Simulation summary

bare Cu(111), F atom (bonded to Ga, and to Cu of the surface; one of 2 alike) of intact adsorbed GaF3, coverage 1.14 per nm² by r2SCAN+rVV10 -> d_F-Ga 1.87 Å, F–Cu bond length to the surface 2.07 Å, height h above the top non-H atom of the adsorbate-free slab 2.1 Å
wurtzite GaN (P63mc), interstitial F next to interstitial F, charge -1, Cs symmetry by r²SCAN -> d_min(F–Ga) at the defect 1.921 Å, 2nd smallest bond length r(F–Ga) at the defect centre 1.931 Å, net spin magnetic moment 1 μB